[DFT-HSE06] iridium silicide (Ir3Si) in P4/mmm: elastic constant C13 = 275.2 GPa, elastic constant C33 = 491.2 GPa, elastic constant C44 = 98.93 GPa, polycrystalline Poisson's ratio ν (Hill average) = 0.342, polycrystalline longitudinal elastic wave velocity vl = 5.103 km s⁻¹, polycrystalline transverse sound velocity = 2.500 km s⁻¹
[DFT-HSE06] intermetallic VPd2Zn in P4/mmm: elastic constant C13 = 136.9 GPa, elastic constant C33 = 248.2 GPa, elastic constant C44 = 99.63 GPa, polycrystalline Poisson's ratio ν (Hill average) = 0.304, polycrystalline longitudinal elastic wave velocity vl = 5.413 km s⁻¹, polycrystalline transverse sound velocity = 2.871 km s⁻¹
[DFT-PBEsol] ordered CdGe0.5Si0.5N2 in I-4: elastic constant C13 = 145.1 GPa, elastic constant C33 = 206.5 GPa, elastic constant C44 = 115.7 GPa, polycrystalline Poisson's ratio ν (Hill average) = 0.300, polycrystalline longitudinal elastic wave velocity vl = 6.608 km s⁻¹, polycrystalline transverse sound velocity = 3.534 km s⁻¹
[DFT-PBEsol] BaSn2Te3 in P-3m1: elastic constant C13 = 33.55 GPa, elastic constant C33 = 63.42 GPa, elastic constant C44 = 38.96 GPa, polycrystalline Poisson's ratio ν (Hill average) = 0.262, polycrystalline longitudinal elastic wave velocity vl = 3.441 km s⁻¹, polycrystalline transverse sound velocity = 1.953 km s⁻¹
[DFT-PBEsol] lead calcium sulfide (PbCaS2) in R-3m: elastic constant C13 = 45.27 GPa, elastic constant C33 = 98.66 GPa, elastic constant C44 = 48.76 GPa, polycrystalline Poisson's ratio ν (Hill average) = 0.259, polycrystalline longitudinal elastic wave velocity vl = 4.478 km s⁻¹, polycrystalline transverse sound velocity = 2.556 km s⁻¹
[AM05] silver indium bismuth iodide (AgIn2BiI6) in R3: elastic constant C13 = 18.72 GPa, elastic constant C33 = 22.95 GPa, elastic constant C44 = 4.47 GPa, polycrystalline Poisson's ratio ν (Hill average) = 0.436, polycrystalline longitudinal elastic wave velocity vl = 2.205 km s⁻¹, polycrystalline transverse sound velocity = 0.743 km s⁻¹
[DFT-HSE06] CaZnGa2 in R-3m: elastic constant C13 = 27.62 GPa, elastic constant C33 = 61.18 GPa, elastic constant C44 = 32.48 GPa, polycrystalline Poisson's ratio ν (Hill average) = 0.229, polycrystalline longitudinal elastic wave velocity vl = 4.375 km s⁻¹, polycrystalline transverse sound velocity = 2.593 km s⁻¹
[rVV10] silver tungsten telluride (Ag2WTe4) in I-42m: elastic constant C13 = 15.50 GPa, elastic constant C33 = 31.34 GPa, elastic constant C44 = 12.92 GPa, polycrystalline Poisson's ratio ν (Hill average) = 0.273
[DFT-HSE06] ScTeH in P-6m2: elastic constant C13 = 44.50 GPa, elastic constant C33 = 168.3 GPa, elastic constant C44 = 69.14 GPa, polycrystalline Poisson's ratio ν (Hill average) = 0.210, polycrystalline longitudinal elastic wave velocity vl = 5.277 km s⁻¹, polycrystalline transverse sound velocity = 3.198 km s⁻¹
[DFT-PBEsol] iron aluminum silicide (Fe2AlSi) in P4/mmm: elastic constant C13 = 151.5 GPa, elastic constant C33 = 365.7 GPa, elastic constant C44 = 158.6 GPa, polycrystalline Poisson's ratio ν (Hill average) = 0.250, polycrystalline longitudinal elastic wave velocity vl = 7.984 km s⁻¹, polycrystalline transverse sound velocity = 4.610 km s⁻¹
[DFT-PBEsol] intermetallic W2RuNi in P4/mmm: elastic constant C13 = 223.7 GPa, elastic constant C33 = 469.1 GPa, elastic constant C44 = 182.8 GPa, Drude plasma energy ħω_p averaged over directions = 5.947 eV, ab-plane unscreened plasma frequency = 6.074 eV, Drude plasma frequency for light polarized along c = 5.685 eV
[rVV10] ordered VSe1.5Te0.5 in P-6m2: elastic constant C13 = 17.41 GPa, elastic constant C33 = 40.64 GPa, elastic constant C44 = 9.28 GPa, largest single-site spin moment (m_max) = 0.960 μB, polycrystalline Poisson's ratio ν (Hill average) = 0.309
[DFT-PBEsol] rubidium rhodium telluride (RbRhTe2) in R-3m: elastic constant C13 = 27.20 GPa, elastic constant C33 = 53.21 GPa, elastic constant C44 = 21.90 GPa, polycrystalline Poisson's ratio ν (Hill average) = 0.275, polycrystalline longitudinal elastic wave velocity vl = 3.457 km s⁻¹, polycrystalline transverse sound velocity = 1.925 km s⁻¹
[rVV10] ordered Hf0.5Zr0.5S0.75Se1.25 in P3m1: elastic constant C13 = 11.51 GPa, elastic constant C33 = 42.97 GPa, elastic constant C44 = 10.49 GPa, polycrystalline Poisson's ratio ν (Hill average) = 0.239
[DFT-PBEsol] intermetallic LaAg2Zn in R-3m: elastic constant C13 = 50.33 GPa, elastic constant C33 = 82.04 GPa, elastic constant C44 = 25.34 GPa, Drude plasma energy ħω_p averaged over directions = 5.058 eV, ab-plane unscreened plasma frequency = 5.793 eV, Drude plasma frequency for light polarized along c = 3.105 eV
[HISS] ordered GaSb0.2As0.8 in I-4: elastic constant C13 = 51.11 GPa, elastic constant C33 = 122.0 GPa, elastic constant C44 = 62.46 GPa, polycrystalline Poisson's ratio ν (Hill average) = 0.228, HV (empirical estimate) = 7.509 GPa, polycrystalline longitudinal elastic wave velocity vl = 5.093 km s⁻¹
[DFT-PBEsol] ordered Cd0.4Zn0.6Te in I-4m2: elastic constant C13 = 38.30 GPa, elastic constant C33 = 63.24 GPa, elastic constant C44 = 25.50 GPa, polycrystalline Poisson's ratio ν (Hill average) = 0.319, polycrystalline longitudinal elastic wave velocity vl = 3.519 km s⁻¹, polycrystalline transverse sound velocity = 1.815 km s⁻¹
[DFT-PBEsol] intermetallic ScZr2Mg in I-4m2: elastic constant C13 = 55.88 GPa, elastic constant C33 = 113.2 GPa, elastic constant C44 = 45.70 GPa, Drude plasma energy ħω_p averaged over directions = 3.216 eV, ab-plane unscreened plasma frequency = 3.394 eV, Drude plasma frequency for light polarized along c = 2.827 eV
[HSE12] ordered RuAl0.5Ga0.5 in P4/mmm: elastic constant C13 = 165.1 GPa, elastic constant C33 = 370.0 GPa, elastic constant C44 = 131.3 GPa, polycrystalline Poisson's ratio ν (Hill average) = 0.284, polycrystalline longitudinal elastic wave velocity vl = 6.452 km s⁻¹, polycrystalline transverse sound velocity = 3.546 km s⁻¹
[DFT-PBEsol] sodium indium sulfide (NaInS2) in R3m: elastic constant C13 = 20.99 GPa, elastic constant C33 = 94.36 GPa, elastic constant C44 = 12.51 GPa, polycrystalline Poisson's ratio ν (Hill average) = 0.303, polycrystalline longitudinal elastic wave velocity vl = 4.527 km s⁻¹, polycrystalline transverse sound velocity = 2.408 km s⁻¹
[DFT-PBEsol] Be7MgS5Se3 in P3m1: elastic constant C13 = 38.58 GPa, elastic constant C33 = 183.4 GPa, elastic constant C44 = 33.57 GPa, polycrystalline Poisson's ratio ν (Hill average) = 0.265, polycrystalline longitudinal elastic wave velocity vl = 6.802 km s⁻¹, polycrystalline transverse sound velocity = 3.845 km s⁻¹
[DFT-PBEsol] intermetallic FeCo4 in R-3m: elastic constant C13 = 129.7 GPa, elastic constant C33 = 427.6 GPa, elastic constant C44 = 70.72 GPa, largest single-site spin moment (m_max) = 2.355 μB, polycrystalline Poisson's ratio ν (Hill average) = 0.322, polycrystalline longitudinal elastic wave velocity vl = 6.179 km s⁻¹
[AM05] copper zinc chloride (Cu2ZnCl4) in P-42m: elastic constant C13 = 22.62 GPa, elastic constant C33 = 32.89 GPa, elastic constant C44 = 17.34 GPa, polycrystalline Poisson's ratio ν (Hill average) = 0.321, polycrystalline longitudinal elastic wave velocity vl = 3.296 km s⁻¹, polycrystalline transverse sound velocity = 1.692 km s⁻¹
[DFT-PBEsol] silver zinc titanium telluride (Ag2ZnTiTe4) in I-4: elastic constant C13 = 45.05 GPa, elastic constant C33 = 59.54 GPa, elastic constant C44 = 11.28 GPa, polycrystalline Poisson's ratio ν (Hill average) = 0.407, polycrystalline longitudinal elastic wave velocity vl = 3.284 km s⁻¹, polycrystalline transverse sound velocity = 1.300 km s⁻¹